Computed values

HSE06 gives Au on Ti's site in tetragonal SrTiO3 (I4/mcm) (charge -2, spin 1/2, about C1 symmetry, nucleus: Ti with 6 O at 1.84 to 2.07 Å, 3.87 Å from the atom with the most spin) (remark: hardly checked against measurements for such a metal; this charge is never the stable one; some of the distortion may be the host's own) a principal ⁴⁷Ti hyperfine value (smallest in size) of -4.48 MHz, a principal ⁴⁷Ti hyperfine value (middle in size) of -4.89 MHz, a principal ⁴⁷Ti hyperfine value (largest in size) of -8.33 MHz and a core-polarization part of the isotropic ⁴⁷Ti hyperfine coupling of 1.70 MHz.

HSE06 predicts that titanium in an interstitial position in zinc-blende GaAs (F$\bar{4}$3m) (charge +1, spin 3/2, about Td symmetry, nucleus: Ti with 4 Ga at 2.63 Å and 6 As at 2.85 Å, part of the defect and with the most spin) (remark: transition-metal guests' couplings missed their lab check; much of the isotropic part may be the PAW potential's error; the orbital term is left out, and may be large) has a principal ⁴⁷Ti hyperfine value (smallest in size) of 21.3 MHz, a principal ⁴⁷Ti hyperfine value (middle in size) of 21.3 MHz, a principal ⁴⁷Ti hyperfine value (largest in size) of 21.3 MHz and a core-polarization part of the isotropic ⁴⁷Ti hyperfine coupling of 33.9 MHz.